compound & case & theory & remark & energy of the pair of substitutional Pd and a vacancy on Ir sites above the most stable state of Pd there [eV] \\
\hline
Pd hopping along the Ir/TiN coincidence interface (Ir(111) ∥ TiN(111), Ti-terminated) & 16:13 coincidence cell, rotation angle 13.9°, TiN strained by 0.8% and 0.8% & RPBE & the same calculation in r2SCAN missed its lab check; an idealized interface; metastable, as the host can rebuild around the defect & 1.14 \\